Calculated properties

Task: estimate the r²SCAN with HSE06 band edges result for As-site Ge in potassium hexafluoroarsenate(V) (No. 166) (remark: further charges may be stable).
Answer: transition level ε(0/−) measured from the VBM 3.71 eV and transition level ε(0/−) measured down from the CBM 4.25 eV